isolated neutral Mg–Hg atom pair, lowest electronic state found by scalar-relativistic r2SCAN => energy of the next electron configuration found above the lowest (2.2 Å apart) 0.91 eV
isolated neutral Ti–Ge atom pair, lowest electronic state found by scalar-relativistic r2SCAN => energy of the next electron configuration found above the lowest (1.4 Å apart) 0.52 eV, energy of the next electron configuration found above the lowest (1.5 Å apart) 0.02 eV, energy of the next electron configuration found above the lowest (1.6 Å apart) 0.28 eV, energy of the next electron configuration found above the lowest (1.8 Å apart) 0.29 eV, energy of the next electron configuration found above the lowest (2.2 Å apart) 0.02 eV
isolated neutral Sr–Ta atom pair, lowest electronic state found by scalar-relativistic r2SCAN => energy of the next electron configuration found above the lowest (0.35 Å apart) 0.53 eV, energy of the next electron configuration found above the lowest (0.45 Å apart) 0.84 eV, energy of the next electron configuration found above the lowest (0.9 Å apart) 0.05 eV, energy of the next electron configuration found above the lowest (1 Å apart) 0.28 eV, energy of the next electron configuration found above the lowest (1.1 Å apart) 0.84 eV, energy of the next electron configuration found above the lowest (1.2 Å apart) 0.27 eV
isolated neutral Se–La atom pair, lowest electronic state found by scalar-relativistic r2SCAN => energy of the next electron configuration found above the lowest (0.35 Å apart) 0.92 eV, energy of the next electron configuration found above the lowest (0.45 Å apart) 0.14 eV, energy of the next electron configuration found above the lowest (0.5 Å apart) 0.29 eV, energy of the next electron configuration found above the lowest (0.6 Å apart) 0.56 eV, energy of the next electron configuration found above the lowest (0.7 Å apart) 0.43 eV, energy of the next electron configuration found above the lowest (0.8 Å apart) 0.88 eV
an isolated pair of neutral K and In atoms, lowest electronic state found by scalar-relativistic r2SCAN => energy of the next electron configuration found above the lowest (0.45 Å apart) 0.01 eV, energy of the next electron configuration found above the lowest (0.5 Å apart) 0.27 eV, energy of the next electron configuration found above the lowest (0.6 Å apart) 0.04 eV, energy of the next electron configuration found above the lowest (1.8 Å apart) 0.99 eV, energy of the next electron configuration found above the lowest (2 Å apart) 0.95 eV, energy of the next electron configuration found above the lowest (2.2 Å apart) 0.71 eV
isolated neutral Rh–W atom pair, lowest electronic state found by scalar-relativistic r2SCAN => energy of the next electron configuration found above the lowest (0.9 Å apart) 0.11 eV, energy of the next electron configuration found above the lowest (1 Å apart) 0.34 eV, energy of the next electron configuration found above the lowest (1.1 Å apart) 0.05 eV, energy of the next electron configuration found above the lowest (1.2 Å apart) 0.29 eV, energy of the next electron configuration found above the lowest (1.3 Å apart) 0.59 eV, energy of the next electron configuration found above the lowest (1.4 Å apart) 0.83 eV
isolated neutral Co–Hf atom pair, lowest electronic state found by scalar-relativistic r2SCAN => energy of the next electron configuration found above the lowest (0.3 Å apart) 0.89 eV, energy of the next electron configuration found above the lowest (0.4 Å apart) 0.58 eV, energy of the next electron configuration found above the lowest (0.45 Å apart) 0.17 eV, energy of the next electron configuration found above the lowest (0.5 Å apart) 0.13 eV, energy of the next electron configuration found above the lowest (0.6 Å apart) 0.16 eV, energy of the next electron configuration found above the lowest (0.7 Å apart) 0.66 eV
isolated neutral Rh–I atom pair, lowest electronic state found by scalar-relativistic r2SCAN => energy of the next electron configuration found above the lowest (1.4 Å apart) 0.80 eV, energy of the next electron configuration found above the lowest (1.5 Å apart) 0.97 eV, energy of the next electron configuration found above the lowest (1.6 Å apart) 0.98 eV, energy of the next electron configuration found above the lowest (1.8 Å apart) 0.66 eV, energy of the next electron configuration found above the lowest (2 Å apart) 0.22 eV, energy of the next electron configuration found above the lowest (2.2 Å apart) 0.04 eV
an isolated pair of neutral Ti and Co atoms, lowest electronic state found by scalar-relativistic r2SCAN => energy of the next electron configuration found above the lowest (1.6 Å apart) 0.03 eV
isolated neutral Sc–Os atom pair, lowest electronic state found by scalar-relativistic r2SCAN => energy of the next electron configuration found above the lowest (0.3 Å apart) 0.37 eV, energy of the next electron configuration found above the lowest (0.35 Å apart) 0.67 eV, energy of the next electron configuration found above the lowest (0.4 Å apart) 0.81 eV, energy of the next electron configuration found above the lowest (0.45 Å apart) 0.71 eV, energy of the next electron configuration found above the lowest (0.5 Å apart) 0.26 eV, energy of the next electron configuration found above the lowest (0.6 Å apart) 0.29 eV
isolated neutral Ni–Tc atom pair, lowest electronic state found by scalar-relativistic r2SCAN => energy of the next electron configuration found above the lowest (0.8 Å apart) 0.73 eV, energy of the next electron configuration found above the lowest (0.9 Å apart) 0.38 eV, energy of the next electron configuration found above the lowest (1 Å apart) 0.05 eV, energy of the next electron configuration found above the lowest (1.1 Å apart) 0.10 eV, energy of the next electron configuration found above the lowest (1.2 Å apart) 0.01 eV, energy of the next electron configuration found above the lowest (1.3 Å apart) 0.25 eV
an isolated pair of neutral Cd and W atoms, lowest electronic state found by scalar-relativistic r2SCAN => energy of the next electron configuration found above the lowest (0.9 Å apart) 0.36 eV, energy of the next electron configuration found above the lowest (1 Å apart) 0.13 eV, energy of the next electron configuration found above the lowest (1.1 Å apart) 0.15 eV, energy of the next electron configuration found above the lowest (1.2 Å apart) 0.51 eV, energy of the next electron configuration found above the lowest (1.3 Å apart) 0.95 eV, energy of the next electron configuration found above the lowest (1.4 Å apart) 0.42 eV